At the PET-OMat-S (machine-learned potential) level, Al2B2P3Sb [R3m, #160] shows an elastic modulus C44 of 53.89 GPa, a polycrystalline Poisson's ratio ν (Hill average) of 0.236, a calculated Vickers hardness (empirical relation) of 9.167 GPa, a longitudinal acoustic velocity (polycrystalline average) of 7.242 km s⁻¹, a S-wave velocity of the polycrystalline material of 4.255 km s⁻¹ and a θD from the mean sound velocity of 536.1 K.

At the r2SCAN+SOC level, TiNb5Ta2C6 [Amm2, #38] shows a mean density of states in a window of roughly ±0.4 eV centred on EF of 0.420 states/eV per atom.

According to PET-MAD-S 1.6 (machine-learned potential), I substituting for Se (site 6 of 8) in HfZrTa2Se8 [Cm, #8] (substitution level 1/16) (remark: doubtful: it includes the strain energy of another functional's geometry) has an energy of substitution of 0.32 eV.

At the r2SCAN level, the InGaNAs(110) surface [Pmc21, #26] (16.4-Å-thick slab) shows an ionization potential (IP) of 5.27 eV.

According to SevenNet-l3i5+D3(BJ) (machine-learned potential), Zn7HgSe2Te4S2 [P1, #1] has a cell volume per atom of 25.4 Å³/atom.

At the r2SCAN level, the (110) surface of CsHO [Pnma] (9.2 Å film) shows a surface energy σ of 0.18 J/m2.

At the MACE-MPA-0 (machine-learned potential) level, Se substituting for O (site 2 of 2) in beta-BeH2O2 (substitution level 1/16) shows an energy of substitution of 4.89 eV.

According to SevenNet-l3i5 (machine-learned potential), Sc substituting for V in 2H-VS2 [P63/mmc] (1 in 8) (remark: doubtful: it includes the strain energy of another functional's geometry) has an energy of substitution of -0.16 eV.

According to HSE06, ordered In0.75Al0.25Sb [Cm, #8] has a theoretical widest band gap in the vicinity of the Fermi level of 0.699 eV and a theoretical energy gap between occupied and unoccupied states of 0.699 eV.

At the WC level, the (001) surface of Cu2Al [I41/amd] (22.2 Å film) shows a theoretical Eg of 0.00 eV.

According to PET-MAD-S 1.6 (machine-learned potential), a neutral Nb interstitial in ordered Ta0.5Nb0.5P [Pc, #7] (vs. pure elements, 32 atoms/cell) (remark: doubtful: a label or description may not fit the structure that was computed) has a defect formation enthalpy ΔHf of 6.54 eV.

At the LAK level, a neutral Si interstitial in stillwellite-type LaBSiO5 [P31, #144] (vs. pure elements, 24 atoms/cell) (remark: doubtful: it includes the strain energy of another functional's geometry) shows a defect formation enthalpy ΔHf of 6.29 eV.